compound	symmetry	theory	remark	result
triclinic Bi2Sb3P3	P1	r2SCAN+rVV10	-	net magnetization 0.0 μB per atom
tetragonal ZrMnFe	P-4m2	r²SCAN	-	formation energy from the elements -0.2 eV/atom
orthorhombic Cs2KMgInSn3	P2_12_12_1	HSE06	-	calculated VBM–CBM gap 1.2 eV
In2IrO5	Cc	r²SCAN	-	atomic volume 12 A^3/atom
Ca5P3	C2/m	r2SCANh	the magnetic order is undecided	net magnetization 0.1 μB per atom
Ge2O(BO3)2	Cm	r²SCAN	-	theoretical density 2.64 g/cc; energy above the lowest-energy combination of other phases 69 meV/atom; cohesive energy 5.72 eV/atom
hexagonal TiFe2H6	P6/mmm	a learned potential, on a structure that the potential relaxed and DFT didn't	-	mean atomic volume of the structure optimised with a machine-learned potential and not with DFT 6.55 A^3/atom; energy of formation ΔEf from a machine-learned interatomic potential at the geometry optimized with that potential rather than DFT 0.079 eV/atom; MLP-predicted formation energy with respect to competing phases for a structure relaxed by the MLP only, without DFT 247 meV/atom
hexagonal TaSn	P6/mmm	r²SCAN	-	formation energy from the elements 0.0 eV/atom
tetragonal PtSe	P4_2/mmc	r2SCAN+rVV10	-	calculated VBM–CBM gap 0.2 eV
(001) tetragonal Ag2Th2N2TeSe surface	P4mm	r²SCAN	may be polar	surface energy 1.4 J/m^2
monoclinic Ta2CuB2	C2/m	r²SCAN	-	theoretical density 13.15 g/cc; energy above the lowest-energy combination of other phases 21 meV/atom; cohesive energy 7.12 eV/atom; Fermi-level density of states 0.21 per eV per atom
triclinic SiAs2S5	P-1	r2SCAN+rVV10	-	theoretical density 2.93 g/cc; energy above the lowest-energy combination of other phases 11 meV/atom; cohesive energy 3.67 eV/atom
Na2NiBr4	Pbam	r²SCAN	-	maximum local magnetic moment 1.57 μ_B; magnetisation μ0M 0.00 T; min(E_non-FM) − EFM -3 meV per magnetic atom
triclinic CuHfTaTe5	P-1	r2SCAN+rVV10	-	atomic volume 30 A^3/atom
triclinic Ag2Mn3(P2O7)2	P-1	r2SCAN+U	-	maximum spin polarization of the current over all directions 0.00 %; maximum altermagnetic spin splitting 0.00 eV; average AM spin splitting 0.000 eV
orthorhombic ScInSe3	Fddd	r2SCAN+rVV10	-	atomic volume 25 A^3/atom